{"compound": "Co2GeS4", "space_group": "Fd-3m", "system": "at 600 K", "method": "r2SCAN", "median free path (heat carriers) [nm]": 5.8, "median speed (heat carriers) [km/s]": 2.7, "median lifetime (heat carriers) [ps]": 2.2}